First-principles data

collision-limit rate theory on PBE0-D3(BJ)//ωB97X-D3(BJ) gives the gas-phase ligand exchange ScCp2Cl + AlH3 → ScHCpCl + AlH2Cp (remark: not checked against measurements; no saddle was found, and the real rate may be far lower; the pair may be trapped as a complex) a log10 k∞ at 100 °C (upper limit, k∞ in cm³ molecule⁻¹ s⁻¹) of -25.5, a log10 k∞ at 200 °C (upper limit, k∞ in cm³ molecule⁻¹ s⁻¹) of -21.6, a log10 k∞ at 300 °C (upper limit, k∞ in cm³ molecule⁻¹ s⁻¹) of -19.1 and a log10 k∞ at 400 °C (upper limit, k∞ in cm³ molecule⁻¹ s⁻¹) of -17.3.
collision-limit rate theory on ωB97M-V//ωB97X-D3(BJ) predicts that the vapor-phase conversion of Zr(CH3)Cl3 and Al(CH3)3 into Zr(CH3)2Cl2 and Al(CH3)2Cl by exchange of ligands (remark: not checked against measurements; no saddle was found, and the real rate may be far lower) has a log10 k∞ at 100 °C (upper limit, k∞ in cm³ molecule⁻¹ s⁻¹) of -12.0, a log10 k∞ at 200 °C (upper limit, k∞ in cm³ molecule⁻¹ s⁻¹) of -11.2, a log10 k∞ at 300 °C (upper limit, k∞ in cm³ molecule⁻¹ s⁻¹) of -10.7 and a log10 k∞ at 400 °C (upper limit, k∞ in cm³ molecule⁻¹ s⁻¹) of -10.4.
collision-limit rate theory on PBE0-D3(BJ)//ωB97X-D3(BJ) gives the vapor-phase conversion of Zr(CH3)3Cl and Al(CH3)3 into Zr(CH3)4 and Al(CH3)2Cl by exchange of ligands (remark: not checked against measurements; no saddle was found, and the real rate may be far lower) a log10 k∞ at 100 °C (upper limit, k∞ in cm³ molecule⁻¹ s⁻¹) of -14.9, a log10 k∞ at 200 °C (upper limit, k∞ in cm³ molecule⁻¹ s⁻¹) of -13.6, a log10 k∞ at 300 °C (upper limit, k∞ in cm³ molecule⁻¹ s⁻¹) of -12.7 and a log10 k∞ at 400 °C (upper limit, k∞ in cm³ molecule⁻¹ s⁻¹) of -12.0.
collision theory for hard spheres 5 Å across gives the gas-phase abstraction process Al(CH3CH(CH3)O)(CH3)2 + F → Al(CH3CH(CH2)O)(CH3)2 + HF (remark: not checked against measurements; no saddle was found, and the real rate may be far lower; the pair may be trapped as a complex) a log10 k∞ at 100 °C (upper limit, k∞ in cm³ molecule⁻¹ s⁻¹) of -9.3, a log10 k∞ at 200 °C (upper limit, k∞ in cm³ molecule⁻¹ s⁻¹) of -9.2, a log10 k∞ at 300 °C (upper limit, k∞ in cm³ molecule⁻¹ s⁻¹) of -9.2 and a log10 k∞ at 400 °C (upper limit, k∞ in cm³ molecule⁻¹ s⁻¹) of -9.1.
collision-limit rate theory on CCSD(T)//ωB97X-D3(BJ) predicts that the gas-phase formation of TiH3Cl and HCl from TiH2Cl2 and H2 by protonolysis (remark: the same calculation in ωB97M-V missed its lab check on rates; no saddle was found, and the real rate may be far lower) has a log10 k∞ at 100 °C (upper limit, k∞ in cm³ molecule⁻¹ s⁻¹) of -36.8, a log10 k∞ at 200 °C (upper limit, k∞ in cm³ molecule⁻¹ s⁻¹) of -30.8, a log10 k∞ at 300 °C (upper limit, k∞ in cm³ molecule⁻¹ s⁻¹) of -26.8 and a log10 k∞ at 400 °C (upper limit, k∞ in cm³ molecule⁻¹ s⁻¹) of -24.0.
collision-limit rate theory on PW6B95-D3(BJ)//ωB97X-D3(BJ) predicts that the vapor-phase conversion of ZrHF3 and AlH3 into ZrH2F2 and AlH2F by exchange of ligands (remark: not checked against measurements; no saddle was found, and the real rate may be far lower; the pair may be trapped as a complex) has a log10 k∞ at 100 °C (upper limit, k∞ in cm³ molecule⁻¹ s⁻¹) of -14.9, a log10 k∞ at 200 °C (upper limit, k∞ in cm³ molecule⁻¹ s⁻¹) of -13.5, a log10 k∞ at 300 °C (upper limit, k∞ in cm³ molecule⁻¹ s⁻¹) of -12.6 and a log10 k∞ at 400 °C (upper limit, k∞ in cm³ molecule⁻¹ s⁻¹) of -12.0.
collision-limit rate theory on PBE0-D3(BJ)//ωB97X-D3(BJ) predicts that the gas-phase ligand exchange Hf(CH3O)4 + GeH4 → HfH(CH3O)3 + GeH3OCH3 (remark: not checked against measurements; no saddle was found, and the real rate may be far lower) has a log10 k∞ at 100 °C (upper limit, k∞ in cm³ molecule⁻¹ s⁻¹) of -27.5, a log10 k∞ at 200 °C (upper limit, k∞ in cm³ molecule⁻¹ s⁻¹) of -23.2, a log10 k∞ at 300 °C (upper limit, k∞ in cm³ molecule⁻¹ s⁻¹) of -20.3 and a log10 k∞ at 400 °C (upper limit, k∞ in cm³ molecule⁻¹ s⁻¹) of -18.3.
collision-limit rate theory on ωB97M-V//ωB97X-D3(BJ) gives the gas-phase formation of Zr(NH2)3F and HF from Zr(NH2)2F2 and NH3 by protonolysis (remark: this method missed its lab check on rates; no saddle was found, and the real rate may be far lower) a log10 k∞ at 100 °C (upper limit, k∞ in cm³ molecule⁻¹ s⁻¹) of -26.0, a log10 k∞ at 200 °C (upper limit, k∞ in cm³ molecule⁻¹ s⁻¹) of -22.4, a log10 k∞ at 300 °C (upper limit, k∞ in cm³ molecule⁻¹ s⁻¹) of -20.1 and a log10 k∞ at 400 °C (upper limit, k∞ in cm³ molecule⁻¹ s⁻¹) of -18.5.
collision-limit rate theory on PW6B95-D3(BJ)//ωB97X-D3(BJ) gives the gas-phase ligand exchange InCl3 + Al(N(CH3)2)3 → In(N(CH3)2)Cl2 + Al(N(CH3)2)2Cl (remark: not checked against measurements; no saddle was found, and the real rate may be far lower; the pair may be trapped as a complex) a log10 k∞ at 100 °C (upper limit, k∞ in cm³ molecule⁻¹ s⁻¹) of -9.8, a log10 k∞ at 200 °C (upper limit, k∞ in cm³ molecule⁻¹ s⁻¹) of -9.7, a log10 k∞ at 300 °C (upper limit, k∞ in cm³ molecule⁻¹ s⁻¹) of -9.7 and a log10 k∞ at 400 °C (upper limit, k∞ in cm³ molecule⁻¹ s⁻¹) of -9.6.
collision-limit rate theory on PW6B95-D3(BJ)//ωB97X-D3(BJ) predicts that the vapor-phase conversion of TiH2F2 and BH3 into TiH3F and BH2F by exchange of ligands (remark: not checked against measurements; no saddle was found, and the real rate may be far lower; the pair may be trapped as a complex) has a log10 k∞ at 100 °C (upper limit, k∞ in cm³ molecule⁻¹ s⁻¹) of -20.0, a log10 k∞ at 200 °C (upper limit, k∞ in cm³ molecule⁻¹ s⁻¹) of -17.6, a log10 k∞ at 300 °C (upper limit, k∞ in cm³ molecule⁻¹ s⁻¹) of -16.1 and a log10 k∞ at 400 °C (upper limit, k∞ in cm³ molecule⁻¹ s⁻¹) of -15.0.
collision-limit rate theory on CCSD(T)//ωB97X-D3(BJ) predicts that the gas-phase formation of Al(OH)3 and HCl from Al(OH)2Cl and H2O by protonolysis (remark: the same calculation in ωB97M-V missed its lab check on rates; no saddle was found, and the real rate may be far lower) has a log10 k∞ at 100 °C (upper limit, k∞ in cm³ molecule⁻¹ s⁻¹) of -12.9, a log10 k∞ at 200 °C (upper limit, k∞ in cm³ molecule⁻¹ s⁻¹) of -12.3, a log10 k∞ at 300 °C (upper limit, k∞ in cm³ molecule⁻¹ s⁻¹) of -11.8 and a log10 k∞ at 400 °C (upper limit, k∞ in cm³ molecule⁻¹ s⁻¹) of -11.5.
collision-limit rate theory on PW6B95-D3(BJ)//ωB97X-D3(BJ) predicts that the gas-phase formation of Al(OH)2Cl and HCl from Al(OH)Cl2 and H2O by protonolysis (remark: the same calculation in ωB97M-V missed its lab check on rates; no saddle was found, and the real rate may be far lower) has a log10 k∞ at 100 °C (upper limit, k∞ in cm³ molecule⁻¹ s⁻¹) of -12.3, a log10 k∞ at 200 °C (upper limit, k∞ in cm³ molecule⁻¹ s⁻¹) of -11.7, a log10 k∞ at 300 °C (upper limit, k∞ in cm³ molecule⁻¹ s⁻¹) of -11.3 and a log10 k∞ at 400 °C (upper limit, k∞ in cm³ molecule⁻¹ s⁻¹) of -11.0.
collision-limit rate theory on r2SCAN-D4//ωB97X-D3(BJ) gives the gas-phase protolysis TiHCl3 + H2 → TiH2Cl2 + HCl (remark: the same calculation in ωB97M-V missed its lab check on rates; no saddle was found, and the real rate may be far lower) a log10 k∞ at 100 °C (upper limit, k∞ in cm³ molecule⁻¹ s⁻¹) of -35.9, a log10 k∞ at 200 °C (upper limit, k∞ in cm³ molecule⁻¹ s⁻¹) of -29.9, a log10 k∞ at 300 °C (upper limit, k∞ in cm³ molecule⁻¹ s⁻¹) of -26.0 and a log10 k∞ at 400 °C (upper limit, k∞ in cm³ molecule⁻¹ s⁻¹) of -23.3.
collision-limit rate theory on PBE0-D3(BJ)//ωB97X-D3(BJ) gives the gas-phase formation of Hf(NH2)4 and HCl from Hf(NH2)3Cl and NH3 by protonolysis (remark: the same calculation in ωB97M-V missed its lab check on rates; no saddle was found, and the real rate may be far lower) a log10 k∞ at 100 °C (upper limit, k∞ in cm³ molecule⁻¹ s⁻¹) of -25.0, a log10 k∞ at 200 °C (upper limit, k∞ in cm³ molecule⁻¹ s⁻¹) of -21.6, a log10 k∞ at 300 °C (upper limit, k∞ in cm³ molecule⁻¹ s⁻¹) of -19.3 and a log10 k∞ at 400 °C (upper limit, k∞ in cm³ molecule⁻¹ s⁻¹) of -17.7.
collision-limit rate theory on ωB97M-V//ωB97X-D3(BJ) predicts that the gas-phase formation of Al(CH3CH2O)F2 and HF from AlF3 and CH3CH2OH by protonolysis (remark: this method missed its lab check on rates; no saddle was found, and the real rate may be far lower; the pair may be trapped as a complex) has a log10 k∞ at 100 °C (upper limit, k∞ in cm³ molecule⁻¹ s⁻¹) of -15.1, a log10 k∞ at 200 °C (upper limit, k∞ in cm³ molecule⁻¹ s⁻¹) of -13.9, a log10 k∞ at 300 °C (upper limit, k∞ in cm³ molecule⁻¹ s⁻¹) of -13.1 and a log10 k∞ at 400 °C (upper limit, k∞ in cm³ molecule⁻¹ s⁻¹) of -12.6.
collision-limit rate theory on CCSD(T)//ωB97X-D3(BJ) gives the gas-phase formation of Al(NH2)2Cl and HCl from Al(NH2)Cl2 and NH3 by protonolysis (remark: the same calculation in ωB97M-V missed its lab check on rates; no saddle was found, and the real rate may be far lower; the pair may be trapped as a complex) a log10 k∞ at 100 °C (upper limit, k∞ in cm³ molecule⁻¹ s⁻¹) of -18.5, a log10 k∞ at 200 °C (upper limit, k∞ in cm³ molecule⁻¹ s⁻¹) of -16.5, a log10 k∞ at 300 °C (upper limit, k∞ in cm³ molecule⁻¹ s⁻¹) of -15.2 and a log10 k∞ at 400 °C (upper limit, k∞ in cm³ molecule⁻¹ s⁻¹) of -14.2.
collision-limit rate theory on PBE0-D3(BJ)//ωB97X-D3(BJ) gives the gas-phase protolysis Co(acac)2 + (CH3)2NNH2 → Co(CH3N(CH3)NH)(acac) + Hacac (Hacac: acetylacetone (enol), acac: acetylacetonate) (remark: the same calculation in ωB97M-V missed its lab check on rates; no saddle was found, and the real rate may be far lower; a ground state's spin is unsure) a log10 k∞ at 100 °C (upper limit, k∞ in cm³ molecule⁻¹ s⁻¹) of -26.2, a log10 k∞ at 200 °C (upper limit, k∞ in cm³ molecule⁻¹ s⁻¹) of -22.3, a log10 k∞ at 300 °C (upper limit, k∞ in cm³ molecule⁻¹ s⁻¹) of -19.8 and a log10 k∞ at 400 °C (upper limit, k∞ in cm³ molecule⁻¹ s⁻¹) of -18.0.
collision theory for hard spheres 5 Å across predicts that the gas-phase protolysis Ta((CH3)3CN)(N(CH3)2)3 + HCOOH → Ta((CH3)3CN)(N(CH3)2)2(HCOO) + HN(CH3)2 (remark: not checked against measurements; no saddle was found, and the real rate may be far lower) has a log10 k∞ at 100 °C (upper limit, k∞ in cm³ molecule⁻¹ s⁻¹) of -9.5, a log10 k∞ at 200 °C (upper limit, k∞ in cm³ molecule⁻¹ s⁻¹) of -9.4, a log10 k∞ at 300 °C (upper limit, k∞ in cm³ molecule⁻¹ s⁻¹) of -9.4 and a log10 k∞ at 400 °C (upper limit, k∞ in cm³ molecule⁻¹ s⁻¹) of -9.3.